Within RPBE ΔSCF on r2SCAN+rVV10 geometries, a C atom (bonded to H and 2 C) of intact adsorbed hexafluoroacetylacetone (enol) on 0.25 ML O(hcp)/Ru(0001)-(2×2) (at a coverage of 0.99/nm²) (remark: its lab check passed, but had no case like this) is found to have a C 1s core-level binding energy relative to E$_F$ (calibrated against one experimental peak) of 284.12 eV. Within harmonic transition-state theory on r2SCAN+rVV10//rev-vdW-DF2, Mo(OH)(ad) + H(ad) → Mo(ad) + H$_2$O(ad) on Mo(111) (remark: the same calculation in rev-vdW-DF2 missed its lab check on barriers; the saddle is only one stage's, and another may be higher; DFT didn't follow the whole path) is found to have a log10 k$_{fwd}$ (s⁻¹ per site, unit coverages) at 200 °C of -7.8, a log10 k$_{fwd}$ (s⁻¹ per site, unit coverages) at 300 °C of -4.1, a log10 k$_{fwd}$ (s⁻¹ per site, unit coverages) at 400 °C of -1.5 and a common logarithm of the rate constant of the back reaction in s⁻¹ per site, at 300 °C and unit coverages of 9.7. AlH$_2$Cl/Ir(111) was studied in detailed balance with unit sticking on optB88-vdW//rev-vdW-DF2 (remark: the same calculation in rev-vdW-DF2 missed its lab check on binding energies; a bond is so stretched that an adsorbate may be little more than its pieces), where its log10 k$_{des}$ (s⁻¹) at 200 °C equals -24.5, its log10 k$_{des}$ (s⁻¹) at 300 °C equals -17.3 and its log10 k$_{des}$ (s⁻¹) at 400 °C equals -12.3. The $\mathrm{H_{i}}$-$\mathrm{H_{i}}$ complex in h-BN (at the measured lattice, charge +1, spin 1/2, about Cs symmetry, nucleus: B with 3 N at 1.43 to 1.46 Å, 2.95 Å from the atom with the most spin, mean of 2 alike) was studied in PBEsol on HSE06 geometries (remark: this charge is never the stable one), where its ¹¹B isotropic HFCC equals -3.08 MHz, its ¹¹B anisotropic hyperfine constant b (A∥ = a + 2b) equals -0.98 MHz, its C$_Q$(¹¹B) equals 3.41 MHz and its local spin population from Voronoi analysis equals 0.013 electrons. Ti-doped polar orthorhombic Hf$_{0.5}$Zr$_{0.5}$O$_2$ (Pca2₁) with Ti on 6.25% of cation sites (one Hf$_{15}$Zr$_{15}$Ti$_2$O$_{64}$ quasi-random supercell as a single-domain (111) film, equibiaxial strain of +3%, Voigt axes set with 1 on the long axis and 3 on the polarization vector counted from the fluorite structure) was studied in r2SCAN+rVV10 (remark: linear only in small strains), where its clamped-ion elastic constant C33 equals 426 GPa. Within r²SCAN, the $\mathrm{V_{N}}$-$\mathrm{Si_{N}}$ complex in beta-Si$_3$N$_4$ (space group P6$_3$/m) (most favourable atomic arrangement for each defect charge) (remark: the supercell may bias an open shell's anisotropy; not checked against measurements) is found to have a linear strain dependence of the formation energy under in-plane biaxial tension on (001), defect charge +1, Fermi level pinned at the valence band edge of -411 meV/%, a strain sensitivity of the defect formation energy under [100] uniaxial tensile stress, signed minimum over orientations (q = +1, Fermi level at VBM) of -176 meV/% and a maximum strain derivative of the defect formation energy over orientations, uniaxial tension along [100], charge state +1, Fermi level at the VBM of -90 meV/%. Within r2SCAN + one-dimensional multiphonon theory with HSE06 coupling, the point defect $\mathrm{La_{Hf}}$ in monoclinic HfO$_2$ (space group P2$_1$/c) (M$_{tot}$ = 1 μ_B at q = 0, M$_{tot}$ = 0 μ_B at q = -1) (remark: the host also self-traps holes; from an extrapolated curve; near or past the s-wave limit, so it only shows fast capture; such values missed their lab check badly, and real capture can be far faster) is found to have a direct multiphonon hole capture cross-section at 300 K, charge state -1 of 1.9e-15 cm². Within PBE0-D3(BJ)/SMD//B3LYP-D4 with no outer waters, the aqueous conversion of [Hf(C3H2O4)(OH)3(H2O)]⁻ (distorted octahedral, singlet, ligand bound by 2 carboxyl O) to [Hf(C3H2O4)(OH)3]⁻ (trigonal bipyramidal, singlet, ligand bound by 2 carboxyl O) (balanced by liquid water; ligand, in any protonation state: malonate) (remark: not checked against measurements) is found to have a ΔG° at 25 °C of 12.3 kJ/mol.